First-principles data

## amorphous In-Zn oxide (In:Zn = 2:1), O atom (bonded to 4 In; 2.96 Å from the defect) at an O vacancy with one H 3.1 Å away (charge -1; as H on metal; the missing O was bonded to 3 In; the metals nearest to the vacant site are In at 1.5 Å, In at 2.1 Å, In at 2.4 Å, Zn at 2.4 Å and In at 3.6 Å)
LAK on r²SCAN geometries results
remark: such values missed their lab check; a learned potential made the glass; it may ionize in a larger cell; metals trap two of the electrons, and in HSE06 such forms are almost never as stable as charge +1; includes a lasting rearrangement of the glass
¹⁷O NMR quadrupolar coupling parameter C_Q: 1.06 MHz

## non-crystalline In-Ga oxide of metal composition In:Ga = 1:5, O atom (bonded to 3 Ga; 3.62 Å from the defect) at interstitial H (charge -1; as H on metal; nearest metals Ga at 1.6 Å, Ga at 2.3 Å, Ga at 2.4 Å, Ga at 2.9 Å and In at 3.2 Å)
r²SCAN results
remark: such values missed their lab check; a learned potential made the glass; usually not the lowest form at this charge
¹⁷O NMR quadrupolar coupling parameter C_Q: 4.99 MHz
quadrupole asymmetry parameter η: 0.64

## non-crystalline In-Ga oxide of metal composition In:Ga = 1:2, O atom (bonded to 1 In and 2 Ga at 1.84 to 2.15 Å) (the higher in coupling of 2 such), undefected host, quenched structure no. 7
r²SCAN results
remark: such values missed their lab check; a learned potential made the glass
¹⁷O NMR quadrupolar coupling parameter C_Q: 6.00 MHz
quadrupole asymmetry parameter η: 0.54

## non-crystalline Ga-Zn oxide of metal composition Ga:Zn = 1:1, O atom (bonded to 2 Ga and 2 Zn at 1.90 to 2.06 Å), undefected host, quenched structure no. 5
HSE06 on r²SCAN geometries results
remark: such values missed their lab check; a learned potential made the glass
¹⁷O NMR quadrupolar coupling parameter C_Q: -2.56 MHz

## In-Ga-Zn oxide (amorphous, 3:2:1 metal atomic ratio), O atom (bonded to 2 In and 2 Ga; 2.57 Å from the defect) at an O vacancy holding one H (charge -1; as H on metal; the missing O was bonded to 1 In, 2 Ga and 1 Zn; nearest metals Ga at 1.8 Å, Ga at 2.2 Å, In at 2.5 Å, Ga at 3.0 Å and Zn at 3.2 Å)
LAK on r²SCAN geometries results
remark: such values missed their lab check; a learned potential made the glass; it may ionize in a larger cell; metals trap two of the electrons, and in HSE06 such forms are almost never as stable as charge +1; includes a lasting rearrangement of the glass
¹⁷O NMR quadrupolar coupling parameter C_Q: 3.15 MHz

## non-crystalline In-Zn oxide of metal composition In:Zn = 5:1, O atom (bonded to 4 In at 2.07 to 2.24 Å), undefected host, quenched structure no. 7
r²SCAN results
remark: such values missed their lab check; a learned potential made the glass; the sign means little, as η is near 1
¹⁷O NMR quadrupolar coupling parameter C_Q: -2.18 MHz
quadrupole asymmetry parameter η: 0.97

## non-crystalline Ga-Zn oxide of metal composition Ga:Zn = 2:1, O atom (bonded to 3 Ga; 3.11 Å from the defect) at an O vacancy (charge +2; the missing O was bonded to 2 Ga and 1 Zn; nearest metals Zn at 1.9 Å, Ga at 1.9 Å, Ga at 3.0 Å, Zn at 3.3 Å and Ga at 3.5 Å)
HSE06 on r²SCAN geometries results
remark: such values missed their lab check; a learned potential made the glass
¹⁷O NMR quadrupolar coupling parameter C_Q: 4.82 MHz

## amorphous In-Ga oxide (In:Ga = 2:1), O atom (bonded to 2 In and 2 Ga; 2.69 Å from the defect) at an O vacancy holding one H (charge +1; as H on metal; the missing O was bonded to 1 In and 2 Ga; nearest metals In at 1.6 Å, Ga at 1.9 Å, Ga at 3.2 Å, In at 3.2 Å and Ga at 3.3 Å)
HSE06 on r²SCAN geometries results
remark: such values missed their lab check; a learned potential made the glass; includes a lasting rearrangement of the glass
¹⁷O NMR quadrupolar coupling parameter C_Q: 1.35 MHz

## In-Ga-Zn oxide (amorphous, 2:3:1 metal atomic ratio), O atom (bonded to 2 In, 1 Ga and 1 Zn; to 1 In, 1 Ga and 1 Zn without the defect; 3.20 Å from the defect) at an O vacancy (charge 0; the missing O was bonded to 1 In, 1 Ga and 2 Zn; nearest metals Ga at 1.3 Å, Zn at 1.8 Å, Zn at 1.9 Å, In at 2.4 Å and In at 3.3 Å)
HSE06 on r²SCAN geometries results
remark: such values missed their lab check; a learned potential made the glass
¹⁷O NMR quadrupolar coupling parameter C_Q: 3.68 MHz